Q: What does HSE06-D3(BJ)//r2SCAN+rVV10 give for the reaction [C6H6N]* + Ru(tmm)(CO)3 → [C6H6N]Ru(tmm)(CO)2* + CO (Ru(tmm)(CO)3 = tricarbonyl(trimethylenemethane)ruthenium) at a full inhibitor layer of aniline (bound by aniline → C6H6N* + H*; 1.7 per nm²), less one molecule per cell, on bare amorphous HfO2 (1.19 nm² cell) (remark: not checked against measurements; an unconfirmed saddle; one patch of a glass that a learned potential made; the reference layer relaxed to a lower form)?
A: The transition-state level, with the zero of energy at the separated reactants is 0.55 eV and the activation barrier relative to the adsorbed state is 1.69 eV.